- As3 B3 Ga1 Sb1 (Pmm2, #25): DFT-PBEsol E_f 0.13 eV atom⁻¹
- Ge1 O3 Zn2 (P3m1, #156): DFT (LDA) E_f -1.51 eV atom⁻¹
- ScZnTlC₂ (scandium zinc thallium carbide) (P-4m2, #115): DFT-PBE E_f 0.67 eV atom⁻¹
- NaZnP (sodium zinc phosphide) (P4/nmm, #129): DFT-PBE E_f -0.44 eV atom⁻¹
- HgCdSeTe (R3m): MACE-MPA-0 (machine-learned potential) E_f -0.38 eV atom⁻¹
- Mn₂HfSnO₆ (manganese hafnium tin oxide) (R3, #146): DFT-PBE E_f -2.09 eV atom⁻¹
- Ti₃VO₈ (titanium vanadium oxide) (Cmmm, #65), initial space group Cmmm, variant 1: DFT (LDA) (remark: doubtful: it includes the strain energy of another functional's geometry) E_f -3.31 eV atom⁻¹
- intermetallic NbW (Cmmm, #65): rSCAN (remark: doubtful: it includes the strain energy of another functional's geometry) E_f -0.04 eV atom⁻¹
- rhombohedral BiAlO₃ (R3c, #161): DFT (LDA) (remark: doubtful: it includes the strain energy of another functional's geometry) E_f -2.50 eV atom⁻¹
- V₂SnPbH₂ (vanadium tin lead hydride) (Pmm2, #25): DFT-PBEsol E_f 0.05 eV atom⁻¹
- Co3 Ge2 Pt1 Si2 (Pm, #6): DFT-PBEsol E_f -0.50 eV atom⁻¹
- Li₂NbBiO₆ (lithium niobium bismuth oxide) (R-3, #148): DFT-PBE E_f -1.86 eV atom⁻¹
- ordered Hf₁.₅Ti₀.₅AlC (P-6m2, #187): r2SCAN+rVV10 (remark: doubtful: it includes the strain energy of another functional's geometry) E_f -0.80 eV atom⁻¹
- MnFeB₂ (manganese iron boride) (Pmc2₁, #26): MACE-MPA-0 (machine-learned potential) E_f -0.46 eV atom⁻¹
- ordered Sc₀.₈Al₀.₂N (R-3m, #166): DFT (LDA) (remark: doubtful: it includes the strain energy of another functional's geometry) E_f -2.20 eV atom⁻¹
- Rb₂Pt₃S₄ (rubidium platinum sulfide) (Fmmm, #69): WC E_f -0.80 eV atom⁻¹
- TaNb₂VC₃ (tantalum niobium vanadium carbide) (R3m, #160): MACE-MPA-0 (machine-learned potential) E_f -0.55 eV atom⁻¹
- B1 Ga1 P2 (P-6m2, #187): rev-vdW-DF2 E_f 0.46 eV atom⁻¹
- In₂CrMnO₆ (indium chromium manganese oxide) (P2₁/c, #14): PBE+U E_f -2.04 eV atom⁻¹
- ordered PdTeSe₀.₅S₀.₅ (P3m1, #156), 38% unlike-species pairs, P3m1 ordering: PBE+D3(BJ) E_f -0.32 eV atom⁻¹
- Au3In3N2Bi2 (P4mm): DFT-PBEsol E_f 0.46 eV atom⁻¹
- Mg3 S2 Se1 (P3m1, #156): DFT-PBE E_f -1.37 eV atom⁻¹
- LaYTi2Se6 (Fm-3m): revPBE E_f -1.15 eV atom⁻¹
- Pb₃HgSe₄ (lead mercury selenide) (R-3m, #166): DFT (LDA) (remark: doubtful: it includes the strain energy of another functional's geometry) E_f -0.41 eV atom⁻¹
- As1 Ga4 N3 (Cm, #8): PET-OMat-S (machine-learned potential) E_f -0.19 eV atom⁻¹
- inverse spinel cadmium stannate (Imma, #74): DFT-PBE E_f -1.32 eV atom⁻¹
- ordered Ge₀.₅Si₀.₅S₂ (I-4, #82): MACE-MPA-0 (machine-learned potential) E_f -0.48 eV atom⁻¹
- intermetallic Na₄MgAu (I422, #97): DFT-PBEsol E_f -0.09 eV atom⁻¹
- Ga1 Ge1 N2 (P6₃/mmc, #194): revPBE (remark: doubtful: it includes the strain energy of another functional's geometry) E_f 0.56 eV atom⁻¹
- zinc oxide (P6₃mc, #186): DFT-r2SCAN E_f -1.66 eV atom⁻¹ [experimental value: ZnO (hexagonal, P63mc): formation enthalpy = -351 kJ/mol (298 K)]
- ordered TaWSe₃.₅Te₀.₅ (P1, #1): PBE+D3(BJ) (remark: doubtful: it relaxed to a cell whose proportions differ from the given one's by over 8%) E_f -0.60 eV atom⁻¹
- SrPbSn₂O₆ (strontium lead tin oxide) (I-42m, #121): DFT-r2SCAN (remark: doubtful: it includes the strain energy of another functional's geometry) E_f -2.05 eV atom⁻¹